Calculated properties

Formula & Space group & Method & Result \\
\hline
Eu2(SO4)3 & R-3c, #167 & r2SCAN & 5d-projected electron count per Eu site in the occupied bands 1.1; band center ε_5d − E_VBM of occupied Eu states -4.12 eV; 4f-projected electron count per Eu site in the occupied bands 6.2; band center ε_4f − E_VBM of occupied Eu states -0.97 eV; 3p-projected electron count per S site in the occupied bands 1.2; band center ε_3p − E_VBM of occupied S states -6.14 eV \\
Rb5OsO6 & C2/m, #12 & r2SCAN & density of states effective mass for electrons 3.1 m_0; effective DOS N_c (T = 300 K) 1.4e+20 cm^-3; gap to the next-higher conduction band in the same spin channel 0.06 eV; opposite-spin CB edge relative to the overall CB minimum 0.21 eV; effective mass of a hole (m*_h) 10 m_0; effective hole mass for density of states calculations 11 m_0 \\
ZrCu3 & Fm-3m, #225 & r2SCAN & Re ε_r at 633 nm wavelength -2.5; optical dielectric constant (imaginary part, 633 nm) 11 \\
K3Ti2NbO8 & P-3m1 & r2SCAN & 2p-projected electron count per O site in the occupied bands 4.9; band center ε_2p − E_VBM of occupied O states -1.87 eV \\
Sc2MgZr2 & P-3m1 & r2SCAN & avg. Bader charge (Sc) 0.82 e; avg. Bader charge (Mg) -0.56 e; avg. Bader charge (Zr) -0.51 e \\
HfZrPd2Cu2Al2 & P-4m2, #115 & r2SCAN & E_form -0.61 eV atom⁻¹ \\
M-fergusonite erbium niobate & - & r2SCAN & elastic stiffness C11 250 GPa; elastic stiffness C12 83.9 GPa; elastic stiffness C13 169 GPa; elastic stiffness C22 249 GPa; elastic stiffness C23 90.9 GPa; elastic stiffness C33 288 GPa \\
Pd2ZrIn & P6_3/mmc, #194 & r2SCAN & DOS(E_F) 0.61 per eV per atom \\